First-principles data

## antipolar orthorhombic (Pbca) HfO₂ co-doped with 6.25 cat.% Sr and 6.25 cat.% W, relaxed lattice parameters and positions (zero stress), one Hf₂₈Sr₂W₂O₆₄ SQS, no configurational averaging
r²SCAN results
remark: not checked against measurements
shortest edge length of the pseudo-cubic unit cell: 5.039 Å
middle pseudocubic lattice parameter: 5.094 Å
longest pseudocubic lattice parameter: 5.240 Å

## non-polar orthorhombic (Pbcn) HfO2 with Y on 6.25% of the cation sites and Nb on 6.25% of the cation sites, clamped to the polar phase's (001) plane at -2% biaxial strain, in its own lowest orientation, one quasi-random Hf28Y2Nb2O64 cell
r²SCAN results
remark: not checked against measurements
shortest edge length of the pseudo-cubic unit cell: 4.942 Å
middle pseudocubic lattice parameter: 5.152 Å
longest pseudocubic lattice parameter: 5.759 Å

## monoclinic (P21/c) Hf0.5Zr0.5O2 with La on 6.25% of the cation sites and W on 3.12% of the cation sites, stress-free, one quasi-random Zr15Hf14La2WO64 cell
r²SCAN+rVV10 results
remark: not checked against measurements
shortest edge length of the pseudo-cubic unit cell: 5.147 Å
middle pseudocubic lattice parameter: 5.240 Å
longest pseudocubic lattice parameter: 5.299 Å

## HfO₂:Al,Y (P21/c monoclinic), Al on 3.12% and Y on 3.12% of cation sites, compensating vacancies on 1.56% of O sites, relaxed lattice parameters and positions (zero stress), one Hf₃₀AlYO₆₃ SQS, no configurational averaging
HSE results
remark: not checked against measurements
shortest edge length of the pseudo-cubic unit cell: 5.137 Å
middle pseudocubic lattice parameter: 5.172 Å
longest pseudocubic lattice parameter: 5.289 Å

## antipolar orthorhombic (Pbca) ZrO2 with Ce on 6.25% of the cation sites, clamped to the polar phase's (111) plane at +1% biaxial strain, in its own lowest orientation, one quasi-random Zr30Ce2O64 cell
GGA-PBEsol results
remark: not checked against measurements
shortest edge length of the pseudo-cubic unit cell: 5.084 Å
middle pseudocubic lattice parameter: 5.113 Å
longest pseudocubic lattice parameter: 5.285 Å

## tetragonal (P42/nmc) HfO2 with Sc on 3.12% of the cation sites and V on 3.12% of the cation sites, stress-free, one quasi-random Hf30ScVO64 cell
r²SCAN results
remark: not checked against measurements; the tetragonal cell has distorted in this method
shortest edge length of the pseudo-cubic unit cell: 5.060 Å
middle pseudocubic lattice parameter: 5.083 Å
longest pseudocubic lattice parameter: 5.215 Å

## Hf₀.₅Zr₀.₅O₂ in the polar orthorhombic phase (space group Pca2_1, No. 29) with uncompensated V_O on 3.12% of O sites, epitaxial constraint: polar phase (001), biaxial strain -2%, orientation of lowest energy for this phase, 1 SQS, Hf₁₆Zr₁₆O₆₂
r²SCAN+rVV10 results
remark: not checked against measurements
shortest edge length of the pseudo-cubic unit cell: 4.940 Å
middle pseudocubic lattice parameter: 5.142 Å
longest pseudocubic lattice parameter: 5.261 Å

## tetragonal (P42/nmc) ZrO2 with Mg on 6.25% of the cation sites and Ta on 12.5% of the cation sites, stress-free, one quasi-random Zr26Ta4Mg2O64 cell
GGA-PBEsol results
remark: not checked against measurements
shortest edge length of the pseudo-cubic unit cell: 5.046 Å
middle pseudocubic lattice parameter: 5.059 Å
longest pseudocubic lattice parameter: 5.181 Å

## Sc-doped polar orthorhombic HfO₂ (Pca2₁) with Sc on 6.25% of cation sites and charge-compensating vacancies on 1.56% of O sites, epitaxial constraint: polar phase (001), biaxial strain +1%, orientation of lowest energy for this phase, 1 SQS, Hf₃₀Sc₂O₆₃
r²SCAN results
remark: not checked against measurements
shortest edge length of the pseudo-cubic unit cell: 5.009 Å
middle pseudocubic lattice parameter: 5.080 Å
longest pseudocubic lattice parameter: 5.292 Å

## monoclinic (P21/c) HfO2 with C on 1.56% of the anion sites and compensating vacancies on 1.56% of the O sites, stress-free, Hf32CO62 cell
r²SCAN results
remark: not checked against measurements
shortest edge length of the pseudo-cubic unit cell: 5.123 Å
middle pseudocubic lattice parameter: 5.181 Å
longest pseudocubic lattice parameter: 5.308 Å

## Li-doped tetragonal (P42/nmc) Hf₀.₅Zr₀.₅O₂ with Li on 6.25% of cation sites and compensating vacancies on 4.69% of O sites, relaxed lattice parameters and positions (zero stress), one Hf₁₅Zr₁₅Li₂O₆₁ SQS, no configurational averaging
HSE results
remark: not checked against measurements; the tetragonal cell is distorted, and is tetragonal only on average; nearer to cubic than to tetragonal
shortest edge length of the pseudo-cubic unit cell: 5.096 Å
middle pseudocubic lattice parameter: 5.101 Å
longest pseudocubic lattice parameter: 5.126 Å

## La-doped polar orthorhombic HfO₂ (Pca2₁) with La on 6.25% of cation sites and charge-compensating vacancies on 1.56% of O sites, epitaxial constraint: polar phase (001), biaxial strain +2%, orientation of lowest energy for this phase, 1 SQS, Hf₃₀La₂O₆₃
GGA-PBEsol results
remark: not checked against measurements
shortest edge length of the pseudo-cubic unit cell: 4.989 Å
middle pseudocubic lattice parameter: 5.145 Å
longest pseudocubic lattice parameter: 5.364 Å

## ZrO₂ + 3.12 at.% Be (cation basis), orthorhombic Pbca, antipolar, with 1.56% of O sites empty to balance the dopant charge, epitaxial constraint: polar phase (111), biaxial strain -2%, orientation of lowest energy for this phase, 1 SQS, Zr₃₁BeO₆₃
r²SCAN+rVV10 results
remark: not checked against measurements
shortest edge length of the pseudo-cubic unit cell: 5.010 Å
middle pseudocubic lattice parameter: 5.060 Å
longest pseudocubic lattice parameter: 5.225 Å

## monoclinic (P21/c) HfO2 with Mg on 3.12% of the cation sites and W on 3.12% of the cation sites, stress-free, one quasi-random Hf30MgWO64 cell
r²SCAN results
remark: not checked against measurements
shortest edge length of the pseudo-cubic unit cell: 5.106 Å
middle pseudocubic lattice parameter: 5.169 Å
longest pseudocubic lattice parameter: 5.290 Å

## Sc-doped tetragonal (P42/nmc) ZrO₂ with Sc on 12.5% of cation sites and compensating vacancies on 3.12% of O sites, epitaxial constraint: polar phase (111), biaxial strain 0%, orientation of lowest energy for this phase, 1 SQS, Zr₂₈Sc₄O₆₂
r²SCAN+rVV10 results
remark: not checked against measurements
shortest edge length of the pseudo-cubic unit cell: 5.077 Å
middle pseudocubic lattice parameter: 5.080 Å
longest pseudocubic lattice parameter: 5.167 Å

## antipolar orthorhombic (Pbca) Hf0.5Zr0.5O2 with Al on 6.25% of the cation sites and P on 6.25% of the cation sites, stress-free, one quasi-random Hf14Zr14Al2P2O64 cell
r²SCAN+rVV10 results
remark: not checked against measurements
shortest edge length of the pseudo-cubic unit cell: 5.019 Å
middle pseudocubic lattice parameter: 5.074 Å
longest pseudocubic lattice parameter: 5.169 Å